Computed values

vdW-DF3-opt1 run on orthorhombic bismuth trifluoride(100) surface, 9.8 Å thick (remark: doubtful: it includes the strain energy of another functional's geometry) finished: E_surf = 0.73 J m⁻²
DFT-LDA run on Mg2FeGa3 in P63/mmc, (10-10) surface, 13.5 Å film (remark: doubtful: it includes the strain energy of another functional's geometry) finished: E_surf = 0.99 J m⁻²